Task: estimate the DFT-r2SCAN result for the CuSi₃/a-ZrO₂ interface (remark: a learned potential made the glass).
Answer: work function of the parted electrode 4.754 eV and unrelaxed work of separation 1.877 J/m²

Task: estimate the r2SCAN+rVV10 result for Pt₂Si(112)/SrHCl(001) (remark: this method failed a lab check: work of separation).
Answer: work of separation 0.36 J/m²

Q: What does r2SCAN+rVV10 give for Ni(100)/HfGe₂(010)?
A: The work of separation is 4.23 J/m², the shortest distance across is 2.41 Å and the contact potential is 1.27 eV.

Q: What does r2SCAN+rVV10 give for RuAl(100)/ThNiSn(100)?
A: The shortest distance across is 2.43 Å and the interface dipole is 0.63 eV.

Q: What does HSE06 + SOC give for the junction between InAs and AlGaSb (Al content 31.25%), coherently strained to (001)-oriented GaSb?
A: The electron barrier from the first layer into the second is 1.189 eV, the hole barrier from the first layer into the second is -0.468 eV, the calculated first layer's gap is 0.263 eV and the calculated second layer's gap is 0.984 eV.

Q: What does r2SCAN+rVV10 give for CeO₂(111)/BaZnOS(001)?
A: The work of separation is 0.50 J/m², the shortest distance across is 2.05 Å and the interface dipole is 0.09 eV.

Q: What does r2SCAN+rVV10 give for Ta₂O₅(100)/SnNb₂O₆(100)?
A: The work of separation is 0.50 J/m², the shortest distance across is 2.55 Å and the interface dipole is 0.44 eV.

Q: What does r2SCAN+rVV10 with HSE06 band edges give for ZnCr₂O₄(111)/InGaO₃(0001)?
A: The valence offset (film less substrate) is 2.23 eV and the conduction offset (film less substrate) is 3.19 eV.

Q: What does DFT-r2SCAN give for the La/InAlP₂(001) metal-semiconductor junction?
A: The interface energy is -2.93 J/m².

Q: What does DFT-HSE06 give for C_Ge at the NiGe(101)/Ge(111) interface (1.79×10¹⁴/cm²) (remark: another sort of site lies lower; a lone dopant may differ; an idealized interface; the same calculation in r2SCAN failed its lab check)?
A: The segregation energy (from the interior of Ge) is -0.42 eV, the segregation energy (from the interior of NiGe) is -1.10 eV and the partition energy (inside NiGe less inside Ge) is 0.68 eV.

Q: What does r2SCAN+rVV10 give for Mg(0001)/CaCrO₄(100)?
A: The shortest distance across is 1.89 Å and the interface dipole is -1.32 eV.

Task: estimate the DFT-r2SCAN result for a-Ta₀.₆Al₀.₄O₁.₈N₀.₂ in contact with GaN (remark: a learned potential made the glass).
Answer: insulator density 5.786 g/cm³ and insulator's optical permittivity 3.580

Task: estimate the r2SCAN with HSE06 band edges result for the Ga₃Mo/a-ZrO₂ interface (remark: a learned potential made the glass; doubtful).
Answer: hole barrier 3.94 eV

Task: estimate the r2SCAN with HSE06 band edges result for the crystalline MoTiC₂/a-HfO₂ interface, interfacial oxygen 2 nm⁻² (remark: a learned potential made the glass; doubtful).
Answer: hole barrier 2.874 eV

Task: estimate the r2SCAN+rVV10 result for P63/mmc Ti2AlN(0001) on P4/nmm BaHI(001) (remark: this method failed a lab check: work of separation).
Answer: work of separation 0.94 J/m²

Task: estimate the r2SCAN+rVV10 result for cubic ZnS(110)/AgAlS₂(110).
Answer: work of separation 0.52 J/m², shortest distance across 2.28 Å and interface dipole -0.64 eV

Q: What does dielectric-dependent PBE0 give for a-In₂O₃ in contact with Si (remark: a learned potential made the glass; this method failed its lab check)?
A: The calculated insulator gap is 2.353 eV.

Task: estimate the r2SCAN+rVV10 result for Pb(111) on TiSi-ended Ti5Si3(0001) (Mn5Si3 structure).
Answer: work of separation 1.37 J/m², work of adhesion (at most twice the metal's surface energy) 0.93 J/m², contact angle 0 degrees and spacing 2.37 Å

Q: What does dielectric-dependent PBE0 give for amorphous Zn0.8Ga0.2O1.1 on GaN (remark: a learned potential made the glass)?
A: The calculated insulator gap is 3.427 eV.

Q: What does r2SCAN with HSE06 band edges give for TaPt3 on InAs(001) (remark: this method failed its lab check)?
A: The electron barrier is -0.29 eV and the hole barrier is 0.54 eV.

Task: estimate the DFT-r2SCAN result for the Ni₃Si/Si(111) metal-semiconductor junction, with In segregated at the interface.
Answer: interface energy 0.61 J/m²

Q: What does r2SCAN+rVV10 with HSE06 band edges give for LiI(100)/Al₅C₃N(0001)?
A: The valence offset (film less substrate) is -1.00 eV and the conduction offset (film less substrate) is 1.66 eV.

Task: estimate the r2SCAN+rVV10 result for Ag₂BaSnSe₄(010)/RbNdS₂(0001).
Answer: work of separation 0.21 J/m², shortest distance across 3.50 Å and interface dipole 1.97 eV

Q: What does r2SCAN+rVV10 with HSE06 band edges give for I4/mcm Pt3Ge(101) on P212121 BaGeO3(001) (remark: this method failed a lab check: a barrier's change between two metals on one substrate)?
A: The electron barrier is 2.00 eV and the hole barrier is 3.51 eV.

Task: estimate the r2SCAN+rVV10 result for YZn(100)/Ru(101̄1).
Answer: work of separation 4.21 J/m², shortest distance across 2.44 Å and contact potential -0.67 eV

Q: What does DFT-r2SCAN give for the ZrCu₅/SiGe(110) metal-semiconductor junction?
A: The interface energy is 0.40 J/m².

Q: What does r2SCAN with HSE06 band edges give for the Ni₃Ge/Ge(100) metal-semiconductor junction?
A: The electron barrier is 0.73 eV and the hole barrier is -0.08 eV.

Q: What does r2SCAN+rVV10 give for Sb₂Se₃(100)/Ge₃N₄(101̄0)?
A: The work of separation is 1.02 J/m², the shortest distance across is 2.05 Å and the interface dipole is -0.66 eV.

Task: estimate the DFT-r2SCAN result for the largely disordered Cd/a-ZrO₂ interface, interfacial oxygen 4.5 nm⁻² (remark: a learned potential made the glass).
Answer: work function of the parted electrode 5.063 eV

Task: estimate the r2SCAN with HSE06 band edges result for the Ta₂Co/ZnSe(001) metal-semiconductor junction (remark: this method failed its lab check).
Answer: electron barrier 1.34 eV and hole barrier 0.95 eV

Task: estimate the r2SCAN+rVV10 with HSE06 band edges result for P43212 ZnP2(001) on Fd-3m Gd2Ti2O7(100) (remark: 4f levels left out).
Answer: valence offset (film less substrate) 2.06 eV and conduction offset (film less substrate) -0.31 eV

Task: estimate the r2SCAN+rVV10 result for the Nb(110)/CrB-type VB(111) interface.
Answer: spacing 1.74 Å